With r2SCAN, we obtain for an O atom (bonded to 3 Ga and 1 Zn at 1.88 to 2.39 Å) in amorphous gallium zinc oxide with an atomic Ga:Zn ratio of 5:1 (undefected host, quenched structure no. 5) (remark: such values missed their lab check; a learned potential made the glass) an oxygen-17 quadrupolar coupling C_Q of 3.02 MHz and a quadrupolar asymmetry parameter η$_{Q}$ of 0.82.
Calculations on Rh on Mg's site in MgAl2O4 spinel (space group Fd-3m) with DD-RSH-CAM (remark: a further charge may be stable) yield a highest stable charge state of 3 e and a lowest stable charge state q of -3 e.
With r2SCAN, we obtain for Ir on Ge's site in zinc-blende GeSi (space group F-43m) (ordered model, neutral, 1 unpaired electron) a d(Ir–Si) for the 3 closest Si atoms of 2.31 Å, a force constant k of the Ir–Si stretch (3 nearest Si atoms) of 10.9 eV/Å², a 4th shortest Ir–Si interatomic distance of 2.33 Å and an Ir–Si stretching force constant for the 4th nearest Si atom of 10.2 eV/Å².
Calculations on the band of the rock of CH3 bonded to C (mixed with the symmetric N-C stretch of CH bonded to two C and N; the 4th highest in wavenumber of 5 such; one mode per cell) at the reacting site after the step SiH3(NiPr2) → SiH3* + NiPr2* on adsorbate-free Ru(0001) (1.0 nm² surface cell) with r2SCAN+rVV10 (remark: the product may have lower forms) yield a contribution of the assigned motion to the band of 58 %.